{"compound": "a-InGaZnO4 (cooling rate 270 K/ps)", "system": "Zn atom (with a share of the trapped electrons; neighbours O at 1.98, 2.12 and 2.14 Å; nearest metal Zn at 2.57 Å; 1.67 Å from the defect) at an O vacancy (charge 0; the missing O was bonded to 1 In and 2 Zn; nearest metals Zn at 1.7 Å, Zn at 1.7 Å, In at 2.5 Å, Ga at 3.6 Å and Zn at 3.6 Å)", "method": "HSE06 ΔSCF on r²SCAN geometries", "remark": "not checked against measurements; a learned potential made the glass", "ΔEB(Zn 2p) with respect to the pristine-film Zn average [eV]": -0.40}
{"compound": "AlH(CH3)2* + TiF4* -> AlH(CH3)2F* + TiF3* on Al-terminated Al3Ti (110)", "method": "harmonic transition-state theory on r²SCAN+rVV10//rev-vdW-DF2", "remark": "the same calculation in rev-vdW-DF2 missed its lab check on barriers; may include the slab's own magnetism", "300 °C reverse rate constant per site at unit coverages, log10(k/s⁻¹)": 7.8}
{"compound": "Ta(NMe2)5 adsorbed on bare RuAl(110)", "system": "coverage 1.00 per nm², intact", "method": "vdW-DF2", "remark": "the same calculation in r2SCAN+rVV10 missed its lab check; at best metastable, as a reacted form is lower in r2SCAN+rVV10", "E_slab+ads − E_slab − E_ads,free [eV]": -1.07}
{"compound": "hafnium diboride", "space_group": "#191", "system": "Cu substituting for Hf (Cu_Hf)", "method": "optB86b-vdW on r²SCAN geometries", "remark": "not checked against measurements; may not be converged with the cell's size", "E_sol(Cu), μ_Cu = E_bulk(Cu), μ_Hf = E_bulk(Hf) [eV]": 4.78}